Simulation summary

Ge3Ru4Si (space group #146) ((0001)-plane biaxial strain: -2%) was studied in r2SCAN meta-GGA, where its calculated smallest direct gap equals 0.295 eV.
TaHf4C2N3 (space group R-3m) (+2.4% biaxial strain in the (0001) plane, other dimensions held) was studied in DFT (PBEsol) (remark: doubtful), where its strain energy equals 25.81 meV/atom.